First-principles data

N migration by the interstitial mechanism in MoP [P-6m2] (at the highest saddle for diffusion within the (001) plane, N next to 1 P and 2 Mo) was studied in r²SCAN, where its shortest nitrogen-phosphorus distance equals 1.68 Å, its shortest nitrogen-molybdenum distance equals 1.92 Å, its N offset from the nearest ideal P position equals 1.47 Å and its jump length λ of the nitrogen atom equals 2.01 Å.